First-principles data

At the HSE level, a substitutional Os impurity at the In site in bixbyite diindium trioxide (charge +1, spin 1, on the In site with 6 O at a mean 2.18 Å, about Ci symmetry, nucleus: In with 6 O at 2.13 to 2.24 Å, 3.36 Å from the atom with the most spin, mean of 2 alike) (remark: rough, as it's sensitive to the k-mesh; the isotropic part lacks core polarization) shows a smallest-magnitude principal component of the indium-115 hyperfine interaction of -4.30 MHz, an intermediate-magnitude principal value of the ¹¹⁵In hyperfine tensor of -6.07 MHz and a largest-magnitude principal component of the indium-115 hyperfine interaction of -6.48 MHz.